Compound; System; Theory; Remark; ΔΦB for electrons (P away from electrode − P toward electrode) [eV]
orthorhombic (Pca2_1) HfO₂(111) ferroelectric capacitor with Ru(0001) electrodes at zero bias; 6 cation planes thick, hcp Ru strained to fit the film, abrupt single-domain model, polarization counted from cubic fluorite, with 1/2 N added for each outermost cation at its top interface, at the bottom electrode; TASK on r²SCAN+rVV10 geometries; "the same calculation in r2SCAN+rVV10 missed its lab check; includes any change in the interface's bonding"; -0.16
orthorhombic (Pca2_1) Hf₀.₅Zr₀.₅O₂(001) ferroelectric capacitor with W(110) electrodes at zero bias; 8 cation planes thick, ordered alloy, bcc W strained to fit the film, single domain, polarization counted from cubic fluorite, with Si in place of all the outermost cations at its top interface, at the top electrode; PBEsol with a finer k-mesh on r²SCAN+rVV10 geometries; "the same calculation in r2SCAN+rVV10 missed its lab check; an interface reacted; includes any change in the interface's bonding"; 0.48
orthorhombic (Pca2_1) Hf₀.₅Zr₀.₅O₂(001) ferroelectric capacitor with Mo(110) electrodes at zero bias; 8 cation planes thick, ordered alloy, bcc Mo strained to fit the film, abrupt single-domain model, polarization counted from cubic fluorite, with Ta in place of all the outermost cations and 1/2 O added for each outermost cation at its top interface, at the bottom electrode; LDA on r²SCAN+rVV10 geometries; "the same calculation in r2SCAN+rVV10 missed its lab check; includes any change in the interface's bonding"; 0.10
polar Pca2_1 Hf₀.₅Zr₀.₅O₂(001) slab between the N faces of two TiN(111) electrodes shorted together; 8 cation planes thick, ordered alloy, rock-salt TiN strained to fit the film, abrupt single-domain model, polarization counted from cubic fluorite, with 1/2 H added for each outermost cation at its top interface, at the top electrode; PBEsol with a finer k-mesh on r²SCAN+rVV10 geometries; "the same calculation in r2SCAN+rVV10 missed its lab check; an electrode reconstructed; includes any change in the interface's bonding"; -1.80
short-circuited CoAl/PbZr₀.₅Ti₀.₅O₃/CoAl (001) heterostructure with Co-terminated CoAl and with PbZr₀.₅Ti₀.₅O₃ in the tetragonal P4mm phase; 17 cation planes thick, ending in (Zr,Ti)O2, ordered alloy, CsCl-type CoAl strained to fit the film, abrupt single-domain model; RPBE on r²SCAN+rVV10 geometries; "the same calculation in r2SCAN+rVV10 missed its lab check; sensitive to spin; a band edge is near the Fermi level in r2SCAN+rVV10, so carriers may spill into the film; includes any change in the interface's bonding"; 1.18